Calculated properties

the cleavage by aqueous H₃PO₄ of the Hf–N bond in a HfF₃-NH₂ cluster modeling the oxidized surface of hafnium nitride (3 further explicit waters, etchant at 1 mol/L, a path on which the metal first binds the new group) was studied in LC-ωPBE-D3(BJ)/SMD//B3LYP-D4 (remark: this method missed its lab check; the change with temperature is unreliable; the metal has fewer neighbors than in many solids, so may react far more easily than its film; the metal may hold too few waters; ωB97M-V's barriers on metals are below measured ones), where its log10 of the Eyring rate per bond in s⁻¹ (80 °C, 1 mol/L of etchant) equals 4.5 and its log10 of the Eyring rate per bond in s⁻¹ (160 °C, 1 mol/L of etchant) equals 5.9.

Within hybrid DFT (HSE06), S on O's site next to a vacancy of O in monoclinic HfO2 in P21/c (in its lowest form at each charge) (remark: the supercell may bias an open shell's anisotropy; its two charges lie on unlike sites or axes; not checked against measurements) is found to have a transition level above the valence band top at a hydrostatic volume change of -1.5% (+1/0) of 4.448 eV, a transition level above the valence band top at a hydrostatic volume change of +1.5% (+1/0) of 4.466 eV, a transition level above the valence band top at -2% biaxial strain in the (001) plane (+1/0) of 4.583 eV, a transition level above the valence band top at +2% biaxial strain in the (001) plane (+1/0) of 4.363 eV, a transition level above the valence band top at -1% strain under uniaxial stress along [100] (+1/0) of 4.450 eV and a transition level above the valence band top at +1% strain under uniaxial stress along [100] (+1/0) of 4.450 eV.

An added F atom (bonded to 2 Hf at 2.08 to 2.10 Å with an angle of 153°; 0.9 Å into the monoclinic HfO2 from the interface) at an O vacancy with added 2 F (charge 0; 0.1 Å into the amorphous SiO2 from the interface) in a stack of m-HfO₂(001)/a-SiO₂ heterostructure was studied in hybrid DFT (HSE06) (remark: one small model of the interface; atoms move off their sites), where its intrinsic-atomic-orbital (IAO) charge of F (ground state) equals -0.48 e.

Within r²SCAN+rVV10, one Kr atom in amorphous GeS2 (at one cell's bottleneck, in a ring of 12 Ge and 12 S atoms, centred 2.74 Å from the nearest atom of the undisturbed glass, closest contact Kr to S 3.21 Å, at the transition state) (remark: a learned potential made the glass) is found to have a harmonic wavenumber of the guest with the glass held still (highest mode) of 100 cm-1 and a harmonic wavenumber of the guest with the glass held still (2nd highest mode) of 70 cm-1.

polar orthorhombic (Pca21) Hf0.5Zr0.5O2 with N on 3.12% of the anion sites and F on 3.12% of the anion sites (stress-free, one quasi-random Hf16Zr16O60N2F2 cell, uniform polarization reversal through the tetragonal structure) was studied in DFT (PBEsol) (remark: the same calculation in r2SCAN+rVV10 missed its lab check; real films switch at far lower fields), where its intrinsic coercive field from the path's steepest slope (forward) equals 14.7 MV/cm and its intrinsic coercive field from the path's steepest slope (backward) equals 15.0 MV/cm.

A C atom (bonded to 3 H and C; 1.9 Å above the adsorbate-free surface's top heavy atom) of intact adsorbed Si(OEt)4 on clean (0001) surface of β-Si₃N₄ (coverage 0.67 per nm²) was studied in PBEsol ΔSCF on r²SCAN+rVV10 geometries (remark: not checked against measurements; the surface is metastable, as it has a lower form; partly dissociated, with a bond stretched by over 18%), where its core-level C 1s binding-energy shift (relative to C bonded to 3 H and C in gaseous Si(OEt)4) equals 0.51 eV.

atomic F on the Si-terminated hexagonal MoSi2(10-11) surface (the most weakly bound atom of an adsorbed layer of 5.6 F atoms/nm² (4 per cell), with the others left on the surface, most stable site) was studied in rev-vdW-DF2, where its height of F above the clean surface's top atoms equals 2.16 Å, its distance from F to the nearest Si equals 1.62 Å, its distance from F to the nearest other F of the layer equals 2.53 Å and its Bader charge of F equals -0.82 e.

Within rev-vdW-DF2, the band of the Si-H stretch of SiH bonded to three Si (2 modes per cell) at the reacting site after the step SiHCl3(g) → SiHCl2* + Cl* (at two bonded surface atoms (bare Ge and bare Ge)) on otherwise H-covered Si(110) (1.3 nm² cell) (remark: the product may have lower forms) is found to have a harmonic wavenumber (intensity-weighted mean) of 2111 cm-1.

Within PBEsol ΔSCF on r²SCAN geometries, the In_{Ga}-Si_{Ga} complex in wurtzite gallium nitride (charge +1, atom: Si with 4 N at 1.76 to 1.79 Å, part of the defect) (remark: such values missed their lab check; the frozen core may make Si's shifts 10 to 20% too large) is found to have a core-level Si 2p binding-energy shift (relative to Si on Ga's site at charge +1) of -0.06 eV.

An O atom (neighbours Ga at 1.85 Å (which has 4 O), Ga at 1.88 Å (4 O), Zn at 1.96 Å (4 O); 3.54 Å from the defect) at an O vacancy (charge 0; the missing O was bonded to 1 Ga and 3 Zn; nearest metals Zn at 1.2 Å, Ga at 1.4 Å, Zn at 3.0 Å, Zn at 3.2 Å and Ga at 3.2 Å) in a-InGaZnO (In:Ga:Zn = 1:3:2) was studied in LAK on r²SCAN geometries (remark: such values missed their lab check; a learned potential made the glass; includes a lasting rearrangement of the glass), where its quadrupole coupling C_Q of ¹⁷O equals 4.62 MHz and its field-gradient asymmetry η equals 0.20.

Within TASK, a Ga dangling bond (backed by two As and one O) with Si in place of the Ga near the interface of Al2O3 on Ga-terminated GaAs(001) (0.7 Å into the GaAs from interface 1, the upper cation-terminated (001) face of GaAs against Al2O3) (remark: one site in one model; the defect moves or rebonds away from this site; the same calculation in HSE06 missed its lab check) is found to have a transition level above valence band of GaAs (+2/+1) of 0.11 eV.

An O atom (bonded to 2 Si at 1.59 to 1.70 Å with an angle of 151°; 3.8 Å from the defect's centre; 0.2 Å into the Si from the interface) at a Si vacancy (charge +1; spin moment 1 μB; 3.4 Å into the Si from the interface) in a stack of SiO2 on Si(001) (model 3) was studied in hybrid DFT (HSE06) (remark: one small model of the interface; atoms move off their sites; the defect has rebonded away from its first site), where its intrinsic-atomic-orbital (IAO) charge of O (ground state) equals -0.84 e.

An O atom (in C7H12HfNO; bonded to H and Hf, and to La of the surface; accepting an H bond from O) of the adsorbed product of the step O-Hf(C5H5)(NMe2)2* + H2O → O-Hf(C5H5)(NMe2)(OH)* + HNMe2 (earlier: HfCp(NMe2)3 binds at O-H and loses NMe2 as HNMe2) on hydroxylated hexagonal La₂O₃(0001) (10.0 OH/nm²) (coverage 0.83 per nm²) was studied in r²SCAN ΔSCF on r²SCAN+rVV10 geometries (remark: not checked against measurements; one of several forms of this termination; the surface is metastable, as it has a lower form; the product may have lower forms; a little less sure, as it converged slowly), where its core-level O 1s binding-energy shift (relative to O bonded to 2 H in gaseous H2O) equals -4.85 eV and its final-state (screening) part of the O 1s shift (relative to O bonded to 2 H in gaseous H2O) equals -3.27 eV.

Within DFT (r2SCAN), C on Si's site next to O on C's site in 4H-SiC in P63mc (4H polytype, charge +1, Cs symmetry, atom: the defect's C, with 3 C as neighbours) is found to have an on-site force constant (stiffest axis, with all other atoms held) of 27.0 eV/Å², an on-site force constant (middle axis, with all other atoms held) of 26.6 eV/Å² and an on-site force constant (softest axis, with all other atoms held) of 9.79 eV/Å².

An O atom (of a hydroxyl; neighbours Ga at 1.99 Å (which has 5 O), Ga at 2.04 Å (6 O); H at 0.984 Å; 0.98 Å from the defect) at interstitial H (charge -1; as a hydroxyl; nearest metals Zn at 2.4 Å, Ga at 2.4 Å, Ga at 2.5 Å, Ga at 2.7 Å and In at 2.9 Å) in a-InGaZnO (In:Ga:Zn = 3:2:1) was studied in LAK ΔSCF on r²SCAN geometries (remark: a learned potential made the glass; metals trap two of the electrons, and in HSE06 such forms are almost never as stable as charge +1; includes a lasting rearrangement of the glass; without the cell's charged background, about 0.2 eV higher per unit of positive charge), where its core-level O 1s binding-energy shift (relative to its element's mean in the defect-free film) equals 0.55 eV.

An ordered alloy with Bi on 1 of 8 P sites in InP in F-43m (neutral In8P7Bi cell of symmetry F-43m, in shear on (111) along [11-2], other stresses relaxed) was studied in DFT (r2SCAN), where its strain normal to the plane (at 21% shear strain) equals -0.3 %, its strain normal to the plane (at 22.8% shear strain) equals -0.4 %, its strain normal to the plane (at 24.5% shear strain) equals -0.4 %, its strain normal to the plane (at 26.2% shear strain) equals -0.6 %, its strain normal to the plane (at 28% shear strain) equals -0.7 % and its strain normal to the plane (at 31.5% shear strain) equals -0.8 %.

Within RPBE//rev-vdW-DF2, the reaction NiCl* → Ni* + Cl* on Al-terminated NiAl(100) is found to have an activation barrier from the adsorbed reactant of 0.34 eV.

Within a mean-field microkinetic model on rev-vdW-DF2 (worse than guessing on published processes), thermal ALD of CoSi2 on Si-terminated CoSi2(111) from Co2(CO)8, then SiH4, then H2 (doses: 10 Pa for 2 s then 100 Pa for 10 s then 100 Pa for 10 s, with 5 s purges) (remark: this model missed its lab check; growth from the precursor alone may be false; the model has no sink for the precursor's carbon, so any that stays limits growth; no growth of CoSi2; that may be false, as this functional puts deposition too far uphill) is found to have a net Co growth per cycle (200 °C) of 0.013 atoms/nm² and a net Si growth per cycle (200 °C) of 0.027 atoms/nm².

Within r²SCAN-D4//ωB97X-D3(BJ), the gas-phase dissociative electron attachment e⁻ + Nb(SiMe3)Cl4 → NbCl4 + SiMe3⁻ (remark: not checked against measurements) is found to have a thermochemical threshold energy at 0 K of 0.86 eV.

An O atom (bonded to 4 Zn at 1.92 to 2.01 Å) in amorphous Ga-Zn oxide (Ga:Zn = 1:5) (defect-free, quenched sample 3) was studied in r²SCAN with semicore states (remark: such values missed their lab check; a learned potential made the glass), where its quadrupole coupling C_Q of ¹⁷O equals 2.36 MHz.

An O atom (neighbours Zn at 1.92 Å (which has 4 O), Zn at 1.93 Å (4 O), Zn at 1.95 Å (4 O), Zn at 1.99 Å (4 O)) in amorphous In-Zn oxide (In:Zn = 2:1) (defect-free, quenched sample 3) was studied in LAK ΔSCF on r²SCAN geometries (remark: not checked against measurements; a learned potential made the glass), where its core-level O 1s binding-energy shift (relative to its element's mean in the defect-free film) equals 0.62 eV.

Within LC-ωPBE-D3(BJ)/SMD//B3LYP-D4, the aqueous oxidation of the Ge-Ge bond of Ge(OGeH3)(GeH3)2-GeH3 (a cluster model of germanium under its native oxide) by HO2⁻ (3 further explicit waters, etchant at 1 mol/L, multistep oxidation) (remark: this method missed its lab check; ωB97M-V's barriers for Ge and SiGe are far above those from measured etch rates) is found to have a Gibbs energy barrier at 25 °C (largest rise from the reactants or any minimum reached first) of 106.2 kJ/mol and a log10 of the Eyring rate per bond in s⁻¹ (25 °C, 1 mol/L of etchant) of -5.8.

Within DFT (r2SCAN), sodium diffusion via vacancies in iridium monosilicide in #62 (on Si's site, paired with a vacancy of Si, axes b < a < c) is found to have a Bader charge of Na (in the lowest state) of 0.80 e, a magnetic moment of Na (in the lowest state) of 0 μB, a relaxation volume (in the lowest state) of -0.2 Å³, a shortest Na-Ir distance (in the lowest state) of 2.66 Å and a shortest Na-Si distance (in the lowest state) of 3.05 Å.

A surface Ga atom (bonded to 3 As, and to C of the adsorbate; 0.3 Å below the adsorbate-free surface's top heavy atom) beside intact adsorbed AlMe3 on bare GaAs(110) (coverage 0.74 per nm²) was studied in PBEsol ΔSCF on r²SCAN+rVV10 geometries (remark: its lab check passed, but had no case like this), where its core-level Ga 2p3/2 binding-energy shift (relative to the substrate's own line) equals -0.33 eV.